First-principles data

| formula | symmetry | method | interband ε_2 at 0.5 eV | interband ε_2 at 0.75 eV | interband ε_2 at 1 eV | interband ε_2 at 1.25 eV | interband ε_2 at 1.5 eV | interband ε_2 at 2 eV |
|---|---|---|---|---|---|---|---|---|
| MgIn4Sn | No. 15 | r2SCAN meta-GGA | 223 | 122 | 78 | 56 | 41 | 19 |